DFT results

clean TiN(100), C atom (bonded to 3 H and C; one of 3 alike) of intact adsorbed AlEt3, coverage 0.86 per nm² | r²SCAN on r²SCAN+rVV10 geometries | ground-state partial charge on C from Bader analysis -0.04 e | CLS_max − CLS_min for C 1s over like atoms (initial state) 0.27 eV
bare m-HfO2(-111) surface, C atom (in C2H6N; bonded to 3 H and N; one of 2 alike) of the adsorbed product of the step HfCp(NMe2)3 → Hf(C5H5)(NMe2)2* + NMe2*, coverage 0.76 per nm² | r²SCAN on r²SCAN+rVV10 geometries (remark: the product may have lower forms) | ground-state partial charge on C from Bader analysis 0.36 e | final-state partial charge on C from Bader analysis, including the charge of the core hole -0.74 e | extra electrons in the adsorbate's Bader volumes with the core hole relative to the ground state (overestimate of charge transfer) 0.20 | CLS_max − CLS_min for C 1s over like atoms (initial state) 0.28 eV